First-principles data

TaN(111)(Ta-terminated)/Hf$_{0.5}$Zr$_{0.5}$O$_{2}$(001)/TaN(111)(Ta-terminated) supercell in short circuit, with Hf$_{0.5}$Zr$_{0.5}$O$_{2}$ in the monoclinic P21/c phase, 8 cation planes thick, ordered alloy, clamped to the polar phase's lattice, twofold axis a along the polar phase's long axis, rock-salt TaN strained to fit the film, abrupt single-domain model
functional: spin-polarized r2SCAN+rVV10 on geometries relaxed without spin
remark: not checked against measurements; an electrode reconstructed in the reference capacitor
excess energy over the otherwise identical capacitor with a polar film: -21 meV per formula unit

shorted capacitor of monoclinic (P21/c) Hf0.5Zr0.5O2 (001) between RuAl(110) electrodes, 8 cation planes thick, ordered alloy, clamped to the polar phase's lattice, twofold axis a along the polar phase's long axis, CsCl-type RuAl strained to fit the film, abrupt single-domain model
functional: RPBE on r2SCAN+rVV10 geometries
remark: not checked against measurements
excess energy over the otherwise identical capacitor with a polar film: -85 meV per formula unit
contribution of both interfaces and the field to the energy difference from the polar capacitor: -0.11 J/m^2

shorted capacitor of tetragonal (P42/nmc) Hf0.5Zr0.5O2 (100) between O-ended RuO2(100) electrodes, 8 cation planes thick, ordered alloy, clamped to the polar phase's lattice, pseudocubic indices, fourfold axis in the plane along the polar phase's long axis, rutile RuO2 strained to fit the film, abrupt single-domain model
functional: RPBE on r2SCAN+rVV10 geometries
remark: not checked against measurements; an electrode reconstructed; an energy is sensitive to spin; the reference film became distorted at an interface
excess energy over the otherwise identical capacitor with a polar film: -5 meV per formula unit
contribution of both interfaces and the field to the energy difference from the polar capacitor: -0.67 J/m^2

shorted capacitor of monoclinic (P21/c) ZrO2 (001) between Ni(001) electrodes, 8 cation planes thick, clamped to the polar phase's lattice, twofold axis a along the polar phase's long axis, fcc Ni strained to fit the film, abrupt single-domain model
functional: r2SCAN+rVV10
remark: not checked against measurements
excess energy over the otherwise identical capacitor with a polar film: -44 meV per formula unit
contribution of both interfaces and the field to the energy difference from the polar capacitor: -0.14 J/m^2